Calculations on gaseous In(OAc)3⁻ (doublet, anion of: tris(acetato)indium) with ωB97X-D3(BJ) yield a minimum In–O distance between central atom and ligand of 2.180 Å, a longest In–O distance from the central atom to a ligand of 2.776 Å, a min ∠O-In-O of 52 ° and a maximum O-In-O angle of 144 °.
With PBE0-D3(BJ), we obtain for gaseous [In(OtBu)3]2 a d<sub>min</sub>(In-O), central atom to ligand of 1.991 Å, a longest indium-oxygen distance from centre to ligand of 2.132 Å, an IAO charge on the central In of 1.25 e, a Bader charge of the central In atom of 1.90 e and a separation of the two central atoms of 3.312 Å.